Computed values

Within r2SCAN+rVV10, the etch step (*O)3SiH + HF(g) + H2O(g) → (*O)3SiF + H2(g) + H2O(g) (HF replacing H, with H2O as the proton's relay) on α-cristobalite SiO2(101) with 4.9 Si-H per nm² (1.63 nm² surface cell) is found to have a new Si-F bond length in the product of 1.58 angstrom.